DFT results

In-Ga-Zn oxide (amorphous, 2:1:3 metal atomic ratio), O atom (bonded to 2 In and 2 Zn at 1.97 to 2.15 Å), quenched structure 7, no defects
functional: HSE06 on r²SCAN geometries
remark: such values missed their lab check; a learned potential made the glass
nuclear quadrupole coupling constant C_Q of ¹⁷O: 2.14 MHz

In-Ga-Zn oxide (amorphous, 2:1:2 metal atomic ratio), O atom (bonded to 2 Ga and 1 Zn; 3.17 Å from the defect) at interstitial H (charge -1; as H on metal; nearest metals Zn at 1.7 Å, Ga at 2.0 Å, Zn at 2.0 Å, Ga at 3.1 Å and Zn at 3.2 Å)
functional: HSE06 on r²SCAN geometries
remark: such values missed their lab check; a learned potential made the glass; usually not the lowest form at this charge
nuclear quadrupole coupling constant C_Q of ¹⁷O: 5.15 MHz

amorphous ternary oxide containing gallium and zinc in a mole ratio of 1 to 1, O atom (bonded to 2 Ga and 1 Zn; 3.67 Å from the defect) at interstitial H (charge +1; as a hydroxyl; nearest metals Zn at 2.5 Å, Ga at 2.5 Å, Zn at 2.5 Å, Zn at 2.6 Å and Ga at 2.8 Å)
functional: r2SCAN
remark: such values missed their lab check; a learned potential made the glass; includes a lasting rearrangement of the glass
nuclear quadrupole coupling constant C_Q of ¹⁷O: 5.76 MHz
η (EFG): 0.60

amorphous In-Ga oxide (In:Ga = 1:5), O atom (neighbours Ga at 1.84 Å (which has 4 O), Ga at 1.88 Å (4 O), In at 2.15 Å (4 O); 3.6 Å from the defect) at an O vacancy holding one H (charge -1; as H on metal; the missing O was bonded to 1 In and 2 Ga; nearest metals Ga at 1.4 Å, Ga at 1.6 Å, In at 2.4 Å, Ga at 2.8 Å and Ga at 3.4 Å)
functional: LAK on r²SCAN geometries
remark: such values missed their lab check; a learned potential made the glass; metals trap two of the electrons, and in HSE06 such forms are almost never as stable as charge +1
nuclear quadrupole coupling constant C_Q of ¹⁷O: 4.84 MHz
η (EFG): 0.89

amorphous In-Zn oxide (In:Zn = 5:1), O atom (bonded to 3 In; to 4 In without the defect; 1.87 Å from the defect) at interstitial H (charge +1; as a hydroxyl; nearest metals In at 2.6 Å, In at 2.7 Å, In at 2.7 Å, In at 2.8 Å and In at 2.8 Å)
functional: LAK on r²SCAN geometries
remark: such values missed their lab check; a learned potential made the glass
nuclear quadrupole coupling constant C_Q of ¹⁷O: 3.82 MHz

amorphous ternary oxide containing gallium and zinc in a mole ratio of 1 to 2, O atom (bonded to 1 Ga and 3 Zn; 3.78 Å from the defect) at an O vacancy (charge 0; the missing O was bonded to 1 Ga and 3 Zn; nearest metals Ga at 1.4 Å, Zn at 2.0 Å, Zn at 2.4 Å, Zn at 2.5 Å and Ga at 3.4 Å)
functional: r2SCAN
remark: such values missed their lab check; a learned potential made the glass; includes a lasting rearrangement of the glass
nuclear quadrupole coupling constant C_Q of ¹⁷O: -1.81 MHz
η (EFG): 0.41

amorphous ternary oxide containing indium and gallium in a mole ratio of 1 to 1, O atom (bonded to 1 In and 2 Ga; 3.70 Å from the defect) at an O vacancy (charge 0; the missing O was bonded to 3 In and 1 Ga; nearest metals In at 1.7 Å, Ga at 1.8 Å, In at 2.2 Å, In at 2.6 Å and Ga at 3.0 Å)
functional: HSE06 on r²SCAN geometries
remark: such values missed their lab check; a learned potential made the glass
nuclear quadrupole coupling constant C_Q of ¹⁷O: 3.85 MHz

In-Ga-Zn oxide (amorphous, 1:4:1 metal atomic ratio), O atom (bonded to 1 In and 2 Ga; to 2 Ga without the defect; 3.13 Å from the defect) at an O vacancy holding one H (charge -1; as H on metal; the missing O was bonded to 3 Ga; nearest metals Ga at 1.5 Å, Ga at 2.1 Å, Ga at 2.4 Å, Ga at 3.7 Å and Ga at 3.8 Å)
functional: LAK on r²SCAN geometries
remark: such values missed their lab check; a learned potential made the glass; metals trap two of the electrons, and in HSE06 such forms are almost never as stable as charge +1
nuclear quadrupole coupling constant C_Q of ¹⁷O: 5.30 MHz